{"compound": "SrHfO₃(010)/Ir(100) junction", "method": "r2SCAN+rVV10", "remark": "this method missed its lab check", "bulk static ε_r of the film material along the surface normal": 29.0, "bulk high-frequency dielectric constant of the film material along the film normal": 4.09}
{"compound": "monoclinic Al₂O₃(100)/WN(101̄0) junction", "method": "r2SCAN+rVV10", "remark": "this method missed its lab check", "bulk static ε_r of the film material along the surface normal": 8.03, "bulk high-frequency dielectric constant of the film material along the film normal": 3.01}
{"compound": "La₂Hf₂O₇(110)/bcc W(110) junction", "method": "r2SCAN+rVV10", "remark": "this method missed its lab check", "bulk static ε_r of the film material along the surface normal": 24.9, "bulk high-frequency dielectric constant of the film material along the film normal": 4.33}
{"compound": "MgAl₂O₄(100)/VN(100) junction", "method": "r2SCAN+rVV10", "remark": "this method missed its lab check", "bulk static ε_r of the film material along the surface normal": 7.88, "bulk high-frequency dielectric constant of the film material along the film normal": 2.94}